{"formula": "CaY2Se4", "sg": "P2/m, no. 10", "case": "neutral selenium vacancy (V_Se) (5-fold site), supercell of 28 atoms", "xc": "DFT-PBEsol", "remark": "doubtful", "net spin magnetisation per cell [μB]": 0.336, "largest atomic spin magnetic moment [μB]": 0.024}
{"formula": "SnAl2O4", "sg": "Ama2, no. 40", "case": "neutral aluminum vacancy (V_Al), supercell of 42 atoms", "xc": "DFT-PBEsol", "net spin magnetisation per cell [μB]": 1, "largest atomic spin magnetic moment [μB]": 0.160}
{"formula": "alpha-Sn", "sg": "Fd-3m, no. 227", "case": "substitutional molybdenum (Mo_Sn), 1 out of 32", "xc": "HSE12", "net spin magnetisation per cell [μB]": 2, "largest atomic spin magnetic moment [μB]": 2.225}
{"formula": "AgSe2O5", "sg": "P-1, no. 2", "case": "cadmium dopant on a silver site (Cd_Ag), 1 out of 4", "xc": "DFT (LDA)", "remark": "doubtful", "net spin magnetisation per cell [μB]": 0.000, "largest atomic spin magnetic moment [μB]": 0.000}
{"formula": "3R delafossite YCuO2", "case": "titanium dopant on an yttrium site (Ti_Y), 1 out of 7", "xc": "DFT-r2SCAN", "net spin magnetisation per cell [μB]": 1}
{"formula": "RbLi2SbBr6", "sg": "R-3, no. 148", "case": "lead dopant on an antimony site (Pb_Sb), 1 out of 4", "xc": "DFT-r2SCAN", "net spin magnetisation per cell [μB]": 1, "largest atomic spin magnetic moment [μB]": 0.169}
{"formula": "Na2ScCrO4", "sg": "P2/m, no. 10", "case": "neutral oxygen vacancy (V_O) (3-fold site), supercell of 32 atoms", "xc": "LDA+U", "net spin magnetisation per cell [μB]": 12, "largest atomic spin magnetic moment [μB]": 3.081}
{"formula": "Mg3In2Ge3N8", "sg": "P-4, no. 81", "case": "aluminum dopant on a germanium site (Al_Ge) (site 2 of 2), 1 out of 6", "xc": "DFT-HSE06", "net spin magnetisation per cell [μB]": 1}
{"formula": "Cu2ZnSnSe4", "sg": "I-42m", "case": "W substituting for Sn, 1 in 4", "xc": "DFT-PBEsol", "remark": "doubtful: the moment doesn't fit the electron count, so bands are partly filled on this k-mesh", "net spin magnetisation per cell [μB]": 1.259, "largest atomic spin magnetic moment [μB]": 0.751}
{"formula": "NbVF6", "sg": "Fm-3m, no. 225", "case": "zirconium dopant on a niobium site (Zr_Nb), 1 out of 4", "xc": "DFT-HSE06", "remark": "not the ground state", "net spin magnetisation per cell [μB]": 9, "largest atomic spin magnetic moment [μB]": 2.685}
{"formula": "SbTe", "sg": "P-3m1, no. 164", "case": "chromium dopant on an antimony site (Cr_Sb) (site 3 of 3), 1 out of 18", "xc": "DFT-r2SCAN", "remark": "doubtful: the moment doesn't fit the electron count, so bands are partly filled on this k-mesh", "net spin magnetisation per cell [μB]": 3.222, "largest atomic spin magnetic moment [μB]": 3.693}
{"formula": "Mg3BN3", "sg": "P4/mmm", "case": "neutral B vacancy, 56-atom cell", "xc": "r2SCAN+rVV10", "net spin magnetisation per cell [μB]": 3, "largest atomic spin magnetic moment [μB]": 0.415}
{"formula": "wolframite-type MgWO4", "case": "phosphorus dopant on an oxygen site (P_O) (next to 1 W), 1 out of 16", "xc": "DFT-PBEsol", "net spin magnetisation per cell [μB]": 1, "largest atomic spin magnetic moment [μB]": 0.310}
{"formula": "Y3CuSiSe7", "sg": "P63, no. 173", "case": "neutral yttrium vacancy (V_Y), supercell of 24 atoms", "xc": "DFT-r2SCAN", "remark": "doubtful: the moment doesn't fit the electron count, so bands are partly filled on this k-mesh", "net spin magnetisation per cell [μB]": 0.797, "largest atomic spin magnetic moment [μB]": 0.230}
{"formula": "ordered CrTa0.5Nb0.5C2", "sg": "R-3m, no. 166", "case": "tungsten dopant on a niobium site (W_Nb), 1 out of 4", "xc": "DFT-PBEsol", "remark": "doubtful: the cells may differ in a second way, such as a distortion that only some of them made, so their differences needn't come from the stated change", "net spin magnetisation per cell [μB]": 12.28}
{"formula": "Rb3Na2AuSb2", "sg": "R-3m, no. 166", "case": "silicon dopant on an antimony site (Si_Sb), 1 out of 8", "xc": "mBEEF", "net spin magnetisation per cell [μB]": 1, "largest atomic spin magnetic moment [μB]": 0.170}
{"formula": "PtNi6Ge", "sg": "P-6m2, no. 187", "case": "neutral hydrogen interstitial (H_i), supercell of 24 atoms", "xc": "DFT-r2SCAN", "remark": "doubtful", "net spin magnetisation per cell [μB]": 7.726}
{"formula": "CsGeBiBr6", "sg": "P312, no. 149", "case": "selenium dopant on a bromine site (Se_Br), 1 out of 18", "xc": "DFT (LDA)", "net spin magnetisation per cell [μB]": 1, "largest atomic spin magnetic moment [μB]": 0.268}
{"formula": "Mg2Cd2S3Te", "sg": "P3m1", "case": "P substituting for Te, 1 in 4", "xc": "DFT-r2SCAN", "remark": "doubtful: the moment doesn't fit the electron count, so bands are partly filled on this k-mesh", "net spin magnetisation per cell [μB]": 0.556, "largest atomic spin magnetic moment [μB]": 0.153}
{"formula": "Hf2ZrSnSe8", "sg": "P3m1, no. 156", "case": "bismuth dopant on a tin site (Bi_Sn), 1 out of 4", "xc": "HISS", "remark": "doubtful", "net spin magnetisation per cell [μB]": 0.500, "largest atomic spin magnetic moment [μB]": 0.064}
{"formula": "Ba2MgSeO6", "sg": "Fm-3m", "case": "neutral H interstitial, 40-atom cell", "xc": "BLYP", "net spin magnetisation per cell [μB]": 0.922, "largest atomic spin magnetic moment [μB]": 0.162}
{"formula": "Ba4LaRu3O12", "sg": "R-3m, no. 166", "case": "molybdenum dopant on a ruthenium site (Mo_Ru) (site 1 of 2), 1 out of 6", "xc": "DFT-HSE06", "remark": "not the ground state", "net spin magnetisation per cell [μB]": 7.996, "largest atomic spin magnetic moment [μB]": 1.355}
{"formula": "MgSiO3 post-perovskite", "case": "arsenic dopant on a magnesium site (As_Mg), 1 out of 6", "xc": "DFT-PBEsol", "net spin magnetisation per cell [μB]": 1, "largest atomic spin magnetic moment [μB]": 0.273}
{"formula": "ordered Ba0.5Sr0.25Ca0.25O", "sg": "P2/m, no. 10", "case": "neutral calcium vacancy (V_Ca), supercell of 32 atoms", "xc": "DFT-PBEsol", "net spin magnetisation per cell [μB]": 2, "largest atomic spin magnetic moment [μB]": 0.348}